formula; case; method; remark; result
an adlayer of CH3 on Si-terminated ZrSi2(021) (axes c < a < b); 0.92 nm² cell; r²SCAN+rVV10//rev-vdW-DF2; "not checked against measurements; the surface itself rearranges; may be far too high, as forms that rebuild the surface were set aside"; "mean adsorption energy per adsorbate (negative if bound) (9.8 per nm²) -1.99 eV; mean adsorption energy per adsorbate (negative if bound) (10.9 per nm²) -1.85 eV"
NO on Ir(211); lateral cell area: 1.09 nm²; optB88-vdW//rev-vdW-DF2; -; "mean adsorption energy per adsorbate (negative if bound) (12.8 per nm²) -1.94 eV; mean adsorption energy per adsorbate (negative if bound) (13.7 per nm²) -1.83 eV; mean adsorption energy per adsorbate (negative if bound) (14.6 per nm²) -1.72 eV; mean adsorption energy per adsorbate (negative if bound) (16.4 per nm²) -1.53 eV"
adlayer of NH3 on Al-terminated γ-TiAl(110); lateral cell area: 1.37 nm²; rev-vdW-DF2; "not checked against measurements; the program warned about an electronic state"; mean adsorption energy per adsorbate (negative if bound) (6.6 per nm²) -0.45 eV
C6H6* on N/Ti-terminated TiN(100); lateral cell area: 1.34 nm²; optB88-vdW//rev-vdW-DF2; not checked against measurements; "mean adsorption energy per adsorbate (negative if bound) (0.7 per nm²) -0.79 eV; mean adsorption energy per adsorbate (negative if bound) (1.5 per nm²) -0.81 eV; mean adsorption energy per adsorbate (negative if bound) (2.2 per nm²) -0.83 eV; mean adsorption energy per adsorbate (negative if bound) (3.0 per nm²) -0.79 eV; mean adsorption energy per adsorbate (negative if bound) (4.5 per nm²) -0.66 eV"
an adlayer of cymene on Ru(10-11); 1.59 nm² cell, cymene: p-cymene; RPBE//rev-vdW-DF2; not checked against measurements; "mean adsorption energy per adsorbate (negative if bound) (0.6 per nm²) -0.57 eV; mean adsorption energy per adsorbate (negative if bound) (1.3 per nm²) -0.28 eV; mean adsorption energy per adsorbate (negative if bound) (1.9 per nm²) 0.02 eV"
overlayer of NO species on the NiSi(010) slab terminated by both Ni and Si atoms (bulk axes b < a < c); lateral cell area: 1.16 nm²; optB88-vdW//rev-vdW-DF2; "not checked against measurements; at best metastable in rev-vdW-DF2"; mean adsorption energy per adsorbate (negative if bound) (13.9 per nm²) -1.46 eV
C6H6 adlayer on the Si/Ti-terminated C54-TiSi2(131) surface (a < b < c); lateral cell area: 1.11 nm²; optB88-vdW//rev-vdW-DF2; not checked against measurements; "mean adsorption energy per adsorbate (negative if bound) (0.9 per nm²) -1.42 eV; mean adsorption energy per adsorbate (negative if bound) (1.8 per nm²) -1.16 eV; mean adsorption energy per adsorbate (negative if bound) (2.7 per nm²) -1.04 eV"
adlayer of NO on the Al-terminated (110) surface of Al3Ta; lateral cell area: 1.4 nm²; RPBE//rev-vdW-DF2; not checked against measurements; mean adsorption energy per adsorbate (negative if bound) (0.7 per nm²) -1.79 eV
an adlayer of C6H6 on W(110); 1.78 nm² cell; r²SCAN+rVV10//rev-vdW-DF2; "not checked against measurements; at best metastable in rev-vdW-DF2; a forced packing, past saturation"; mean adsorption energy per adsorbate (negative if bound) (3.4 per nm²) -1.82 eV
an adlayer of CO on Al/Ni-terminated NiAl(110); 0.94 nm² cell; optB88-vdW//rev-vdW-DF2; not checked against measurements; "mean adsorption energy per adsorbate (negative if bound) (1.1 per nm²) -1.23 eV; mean adsorption energy per adsorbate (negative if bound) (4.3 per nm²) -1.24 eV; mean adsorption energy per adsorbate (negative if bound) (6.4 per nm²) -1.23 eV; mean adsorption energy per adsorbate (negative if bound) (8.5 per nm²) -1.19 eV; mean adsorption energy per adsorbate (negative if bound) (9.6 per nm²) -1.10 eV; mean adsorption energy per adsorbate (negative if bound) (10.7 per nm²) -1.03 eV"
adlayer of chd on Rh(211); 1.78 nm² cell, chd: 1,3-cyclohexadiene; optB88-vdW//rev-vdW-DF2; "not checked against measurements; lies above a mixture of thinner and denser layers in rev-vdW-DF2"; mean adsorption energy per adsorbate (negative if bound) (2.8 per nm²) -2.16 eV
an adlayer of atomic Zn on Mo(110); 1.12 nm² cell; r²SCAN+rVV10//rev-vdW-DF2; not checked against measurements; "mean adsorption energy per adsorbate (negative if bound) (0.9 per nm²) -1.90 eV; mean adsorption energy per adsorbate (negative if bound) (14.3 per nm²) -2.44 eV; mean adsorption energy per adsorbate (negative if bound) (18.7 per nm²) -2.17 eV"